DFT results

Crystal; Symmetry; Functional; Result
As1 Cr1 Ni5; P4/mmm, No. 123; r2SCAN with spin–orbit coupling; anisotropy field B_a 2.7 T
Au8 Cr1 Ga2; C2/m, No. 12; r2SCAN with spin–orbit coupling; anisotropy field B_a 1.6 T
Co1 Nb1 Pt6; C2/m, No. 12; r2SCAN with spin–orbit coupling; anisotropy field B_a 28 T
Co2Pt; Cmcm; r2SCAN with spin–orbit coupling; anisotropy field B_a 16 T
Ni1 Pd2 Pt2; R-3m, No. 166; r2SCAN with spin–orbit coupling; anisotropy field B_a 17 T
triiron carbide; R-3c, No. 167; r2SCAN with spin–orbit coupling; anisotropy field B_a 1.2 T
FeNi5; C2/m; r2SCAN with spin–orbit coupling; anisotropy field B_a 0.66 T
Co5 Ni1; Amm2, No. 38; r2SCAN with spin–orbit coupling; anisotropy field B_a 1.0 T
As4 Cr1 Mn2; C2/m, No. 12; r2SCAN with spin–orbit coupling; "anisotropy field B_a 0.16 T; magnetic hardness parameter κ 0.32; BH_max limit 79 kJ/m³"